Simulation summary

Crystal; Space group; Case; Method; Remark; Result
TeP2O6F2; P-3; +1% biaxial strain in the (0001) plane; HSE06+D3; -; out-of-plane strain ε_⊥ for the (0001) orientation -1.217 %
Ga6PAs4Sb; P3m1; -; r2SCAN; -; "unit-cell edge length a 4.023 Å; unit-cell parameter c 19.95 Å; crystal density 5.173 g/cm^3; ⟨d_NN⟩ 2.452 Å"
MgLuNO; P4/mmm, #123; -; r²SCAN+rVV10; -; volume 11.8 Å^3/atom
Cd₂OS; Cm, #8; -; r2SCAN; -; lowest optical-branch frequency at the BZ center (negative for an imaginary mode) 36.08 cm-1
Sn₂Hg₃Se₄Te; R3m, #160; -; PBEsol; doubtful; D(E) averaged from about 0.2 eV below to about 0.2 eV above E_F 0.350 states/eV per atom
VNb₄N₅; Amm2, #38; -; PBEsol; -; formation enthalpy -1.30 eV per atom
FeRuHfSc; F4̄3m, #216; -; AM05+SOC; -; D(E) averaged from about 0.2 eV below to about 0.2 eV above E_F 0.963 states/eV per atom
NiCuGe₃O₈; Cm, #8; biaxially strained by -2.25% in the (100) plane, cell otherwise fixed; PET-OMat-S (machine-learned potential); without LO-TO splitting; top zone-centre optical mode 731 cm-1
CoRhMnSi; F4̄3m, #216; -; HSE06; -; "D(E) averaged from about 0.2 eV below to about 0.2 eV above E_F 0.237 states/eV per atom; spin polarisation in the vicinity of the Fermi level 48.73 %; polycrystalline shear modulus in the Voigt-Reuss-Hill approximation 87.89 GPa; Young's modulus (Voigt–Reuss–Hill average) 227.8 GPa; second-order elastic constant C11 269.3 GPa; second-order elastic constant C12 144.4 GPa"
CaMgAu2; P4/mmm; +2.4% shear strain between [100] and [001]; HSE06; without LO-TO splitting; top zone-centre optical mode 232 cm-1
NbMoSi2; P3m1; -; r2SCAN; -; formation enthalpy -0.29 eV per atom
Heusler-type trimanganese silicide; -; -; PBEsol; doubtful; net magnetic moment μ 0.27 μB per atom
Ru₇Ag; P4/mmm, #123; -; HSE06; -; lowest optical-branch frequency at the BZ center (negative for an imaginary mode) 71.86 cm-1
MgCaRb₂As₂; P4̄m2, #115; -; PBEsol; without LO-TO splitting; top zone-centre optical mode 247 cm-1
SrAuH3; R3m; -; r2SCAN; -; volume 14.4 Å^3/atom
AlGaCdSSe₃; P1, #1; biaxially strained by +2% in the (001) plane, cell otherwise fixed; TM; -; calculated direct band gap 2.177 eV
Ga₂HgSe₂; R3̄m, #166; -; r2SCAN; without LO-TO splitting; top zone-centre optical mode 308 cm-1
ZnCa₂Te₃; P3̄m1, #164; -; PBEsol; -; B_0 46 GPa
2H-YCuO2; P63/mmc; -; PBEsol; -; "polycrystalline shear modulus in the Voigt-Reuss-Hill approximation 34.96 GPa; Young's modulus (Voigt–Reuss–Hill average) 96.10 GPa; second-order elastic constant C11 189.0 GPa; second-order elastic constant C12 68.51 GPa; second-order elastic constant C13 94.77 GPa"
CsRb3Pt2H4; Amm2; -; HISS; -; CBM effective mass 0.39 m_e
CoO (cobalt monoxide); Cmc2₁, #36; -; HSE12s; doubtful: it relaxed to a cell whose proportions differ from the given one's by over 8%; calculated band-gap energy 2.79 eV
HgBa₂; I4/mmm, #139; -; WC; -; calculated band-gap energy 0.00 eV
InGa4Sb5; R3m; -; PBE0; -; calculated direct band gap 0.988 eV
SnTi₃; Pmmn, #59; fixed Ti₃Al cell; HSE06; -; calculated band-gap energy 0.00 eV